formula; system; theory; remark; transition level above valence band of 4H-SiC (0/-1) [eV]; transition level above valence band of 4H-SiC (-1/-2) [eV]
V_C close to the interface between nitrided SiO₂ and the polar faces of 4H-SiC; 0.8 Å into the 4H-SiC from interface 2, the C face, (000-1), of 4H-SiC against nitrided SiO2, at a site bonded to 1 O + 3 Si; HISS; "one site in one model; one charge is only metastable; the same calculation in HSE06 missed its lab check"; 3.75; 3.91